First-principles data

La3SnN2 [#139], using the La3SnO2 cell parameters | r2SCAN | ⟨dNN⟩ 2.593 Å | avg. NN distance at the N site (5 neighbors) 2.479 Å
Cd3SnSe3Te [#38], using the Pb3SnSe3Te cell parameters | r2SCAN | ⟨dNN⟩ 2.773 Å | avg. NN distance at the Cd site (6 neighbors) 3.142 Å
ordered Hf0.5Zr0.5O2 [#115], +2.4% biaxial (001) strain at constant perpendicular cell length | PBEsol | ⟨dNN⟩ 2.087 Å | shortest Zr–neighbor distance in the first coordination shell 2.092 Å | longest Zr bond length in the first coordination shell 2.092 Å
GaAl5As4Sb2 [#156], +3.6% shear deformation between [0001] and [1-100] | HSE06 | ⟨dNN⟩ 2.501 Å | shortest Sb–neighbor distance in the first coordination shell 2.581 Å | longest Sb bond length in the first coordination shell 2.666 Å